{"compound": "(111) Heusler YPd2Sn surface", "system": "terminated by a half-occupied layer of Sn over Pd", "method": "r²SCAN", "surface energy [J/m²]": 1.2}
{"compound": "(110) tetragonal calcium copper oxide CaCu2O4 surface", "space_group": "I41/a", "system": "terminated by a half-occupied layer of Ca over O", "method": "r²SCAN", "surface energy [J/m²]": 1.5}
{"compound": "EuSi2", "space_group": "I41/amd", "system": "(001) surface, ending in half a plane of Eu over Si", "method": "r²SCAN", "surface energy [J/m²]": 1.2}
{"compound": "(11-20) rhombohedral Te2Se surface", "space_group": "R3m", "system": "terminated by Te2Se over Te2Se", "method": "r2SCAN+rVV10", "surface energy [J/m²]": 0.4}